Calculated properties

r²SCAN run on rhombohedral BaRe2O8 (R3, rhombohedral) finished: formation energy = -2.16 eV/atom
r²SCAN+rVV10 run on cubic NaPaXe2Br6 (Fm-3m, cubic) finished: calculated least direct gap = 2.25 eV
r²SCAN run on tetragonal KMnSb (P4/nmm, tetragonal) finished: net magnetic moment = 0.00 μB/atom
AMSET (r²SCAN's bands fitted to HSE06's, with spin-orbit coupling) run on HgZn3Te4 (I-42m), temperature: 300, bands: hse06, carriers: electrons, doping: 19 finished: mobility of electrons at 300 K by AMSET = 610 cm²/(V s), mobility of electrons at 300 K by AMSET along the second-best axis = 617 cm²/(V s), share of polar phonons in the pure crystal's scattering of electrons at 300 K = 97 %, rate at which polar phonons scatter electrons in the pure crystal at 300 K = 26.5 per ps, mobility with 10¹⁹ electrons per cm³ at 300 K by AMSET = 659 cm²/(V s), conductivity with 10¹⁹ electrons per cm³ at 300 K by AMSET = 1055 S/cm
r²SCAN+rVV10 run on rhombohedral Ca2SbCl (R-3m, rhombohedral) finished: volume = 29.4 Å³/atom
HSE06 run on RbTiO(BO3) (P3) finished: calculated least direct gap = 5.29 eV
r²SCAN run on monoclinic NaAgWO4 (P21, monoclinic) finished: formation energy = -1.82 eV/atom
r²SCAN+rVV10 run on rhombohedral InSbCl6 (R3, rhombohedral) finished: density = 3.35 g/cm³, energy above competing phases = 47 meV/atom, cohesive energy = 2.90 eV/atom
r²SCAN, intrinsic part, bands filled at 300 K run on rock-salt ThS finished: spin Hall conductivity in r2SCAN = -186 ħ/e S/cm, spin Hall conductivity in r2SCAN with the spin along its own flow = 0 ħ/e S/cm
the learned potential PET-MAD, at its own relaxed structure and not DFT's run on Li2BeThO4 (I-42m) finished: volume, as a learned potential alone relaxes it = 9.86 Å³ per atom, formation energy, as a learned potential alone relaxes it = -2.929 eV per atom, energy above rivals, as a learned potential alone relaxes it = 126 meV per atom
optB86b-vdW run on rhombohedral PbBi2Po4 (R-3m, rhombohedral) finished: density = 9.52 g/cm³, energy above competing phases = -13 meV/atom
r²SCAN+rVV10 run on Mn3SeS2 (Imm2) finished: density-of-states mass of the electrons = 3.61 mₑ, electron mass in the lightest direction = 1.34 mₑ, electron mass in the heaviest direction = 2.99 mₑ, electrons' distance to the next band at their edge = 0.06 eV, density-of-states mass of the holes = 2.77 mₑ, hole mass in the lightest direction = 0.61 mₑ